{"compound": "As2PTe3", "space_group": "P-3m1", "method": "r2SCAN+rVV10", "density [g/cm³]": 6.086, "mean NN distance [Å]": 2.786, "lattice parameter a [Å]": 3.971, "lattice constant c [Å]": 22.52, "average distance from the P site to its 3 nearest neighbors [Å]": 2.505}
{"compound": "BeCd2Se2Te", "space_group": "P3m1", "method": "PBEsol", "density [g/cm³]": 5.498, "mean NN distance [Å]": 2.461, "lattice parameter a [Å]": 4.184, "lattice constant c [Å]": 10.35, "average distance from the Cd site to its 4 nearest neighbors [Å]": 2.637}